Computed values

Formula	Space group	Functional	Result
clinoenstatite-type magnesium metagermanate	-	PBE	net spin moment 0.00 μB/atom
dicopper trioxide	No. 43	r2SCAN+rVV10	ΔEf -0.60 eV per atom